PBEsol on HSE06 geometries run on baddeleyite-type hafnium oxide, C_O–Ta_Hf, charge 0, spin 1/2, on the O site with 4 Hf at a mean 2.20 Å, about C1 symmetry, nucleus: Ta with 6 O at 1.96 to 2.26 Å and 1 C at 2.03 Å, part of the defect, 2.03 Å from the atom with the most spin (remark: this charge is never the stable one) finished: net spin on the atom (in its Voronoi cell) = -0.001 electrons
HSE06 run on 4H-silicon carbide, defect pair of substitutional Ga on the Si site and substitutional vanadium on the Si site, 4H polytype, charge -1, spin 1/2, on the hexagonal site of Si and the quasi-cubic site of Si, about Cs symmetry, nucleus: Si with 4 C at 1.84 to 1.90 Å, 3.12 Å from the atom with the most spin, mean of 2 alike finished: net spin on the atom (in its Voronoi cell) = 0.006 electrons, net s spin on the atom (in its PAW sphere) = 0.003 electrons, net p spin on the atom (in its PAW sphere) = 0.004 electrons, net d spin on the atom (in its PAW sphere) = -0.001 electrons